At the r2SCAN+SOC level, K₂UW₂O₁₀ (Pnma, No. 62) shows a valence-band spin splitting of 0.00 meV, a valence-band spin-splitting coefficient α of 0.00 eV Å, a conduction-band spin splitting of 0.00 meV and a spin-splitting coefficient α_CB of 0.00 eV Å.
According to DFT-r2SCAN, BiZnO₂F (P4mm, No. 99) has a Zn NQCC (absolute value) of 8.87 MHz, a highest Zn NQR frequency of 2.66 MHz, an oxygen electric field gradient (V_zz) of 3.55 ×10²¹ V/m², an EFG asymmetry parameter η at the O site of 0.57, an O NQCC (absolute value) of 2.20 MHz and a highest O NQR frequency of 0.624 MHz.